interstitial O in a-InGaZnO₄ cooled at a rate of 3 K ps⁻¹ (at a site where it rests at charge 0 as a peroxide ion, with O bonded to Zn at 2.08 Å, Ga at 2.20 Å, Zn at 2.21 Å, and O bonded to Ga at 1.93 Å, In at 2.20 Å) was studied in HSE06 (remark: a learned potential made the glass; not checked against measurements, and a related check on crystals missed; a single hole may be bound too weakly; one site in one model), where its Ec − ε(0/-) equals 0.73 eV, its Ec − ε(-/2-) equals 0.68 eV, its ε(0/-) − Ev equals 1.75 eV and its ε(-/2-) − Ev equals 1.80 eV.